zinc-blende boron nitride, (C_N + V_B) complex, charge 0, spin 1, about C3v symmetry, nucleus: B with 4 N at 1.56 Å, 2.89 Å from the atom with the most spin, mean of 3 alike by r²SCAN on HSE06 geometries → ¹¹B nuclear quadrupole coupling eQV_zz/h 0.01 MHz, site spin magnetisation (Voronoi-cell integration) -0.002 electrons